{"formula": "underdense amorphous InGaZnO4 of density 5.24 g/cm³", "case": "O atom (bonded to 2 Ga and 1 Zn at 1.88 to 1.98 Å), defect-free quenched configuration #2", "xc": "r²SCAN", "remark": "such values missed their lab check; a learned potential made the glass", "¹⁷O quadrupolar coupling constant C_Q [MHz]": 5.29, "ηQ": 0.40}